Calculated properties

Within r²SCAN, Al$_2$NP (#156) (+2% biaxial strain in the (0001) plane) is found to have an E$_{strained}$ − E$_{unstrained}$ of 8.868 meV/atom and an average in-plane stress (tensile positive) of 4.717 GPa.

Within PW91, TaHf2NbGe4 (Pmmm) (on the lattice of TaHf2NbSi4) is found to have a theoretical energy band gap of 0.00 eV.

Within r2SCAN+D3(BJ), W$_4$S$_3$Se$_5$ (#156) is found to have a theoretical direct gap E$_g$,dir of 1.081 eV.

Ni$_2$Ga$_2$N (#123) was studied in GGA-PBEsol, where its minimum optical phonon frequency ω$_{min}$ at the Γ point (imaginary modes negative) equals -246.9 cm^-1.

CoRuNiSi$_6$ (#156) was studied in MACE-MPA-0 (machine-learned potential) (remark: without LO-TO splitting), where its top zone-centre optical mode equals 358 cm^-1.

Within GGA-PBEsol, Re$_3$Ru$_5$ (#25) is found to have a mean atomic volume of 13.8 Å³/atom.

Ge$_{13}$Si$_3$ (#8) was studied in LAK (remark: doubtful: it includes the strain energy of another functional's geometry), where its E$_f$ equals 0.02 eV atom⁻¹.

Within GGA-PBEsol, PtNi$_3$Al$_4$ (#6) (+3% uniaxial strain along [010]) is found to have a longest Al bond length in the first coordination shell of 2.957 angstrom and an avg. transverse strain ε$_T$ of -0.851 %.

Mg$_4$CuO$_5$ (#139) was studied in LDA, where its mean atomic volume equals 9.2 Å³/atom.

Within LDA, PdNi (#187) (+1.5% biaxial strain in the (10-10) plane) is found to have an electronic density of states near the Fermi level (within about 0.2 eV) of 2.092 states/eV per atom, a Fermi velocity averaged over the Fermi surface of 1.932 10⁵ m/s, a spin polarisation in the vicinity of the Fermi level of -80.08 % and a largest local spin magnetic moment μ$_{spin}$ of 0.822 Bohr magnetons.

Within SCAN, Sb2GaP3 (P3m1) (remark: doubtful: it includes the strain energy of another functional's geometry) is found to have an E$_f$ of 0.12 eV atom⁻¹.

anatase-type ZrO$_2$ was studied in HSEsol, where its theoretical energy band gap equals 5.54 eV. Experimentally, ZrO2 (phase not stated) has a band gap of 5.8 eV.

Co$_2$CuAl (#156) was studied in EAM (force field), where its mean atomic volume equals 12.4 Å³/atom.

Within MACE-MPA-0 (machine-learned potential), CaAl$_2$ZrO$_6$ (#155) is found to have a minimum optical phonon frequency ω$_{min}$ at the Γ point (imaginary modes negative) of -209.8 cm^-1.

Within GGA-PBEsol, wurtzite CdSe (+2% uniaxial strain along [0001]) is found to have an a of 4.281 angstrom, a lattice constant c of 7.171 angstrom, a density of 5.584 g/cm³, a nearest-neighbor distance averaged over all atoms of 2.641 angstrom, a shortest Se–X distance (X in the first shell) of 2.641 angstrom and a longest Se bond length in the first coordination shell of 2.656 angstrom. Experimentally, unstrained CdSe (cadmoselite, wurtzite type, P63mc) has a density of 5.66 g/cm³ (X-ray density). Experimentally, unstrained CdSe (wurtzite, P63mc) has a = 4.298, c = 7.015 Å (298 K).

Ni$_2$GeSi (#31) was studied in r²SCAN (remark: doubtful: it includes the strain energy of another functional's geometry), where its E$_f$ equals -0.36 eV atom⁻¹.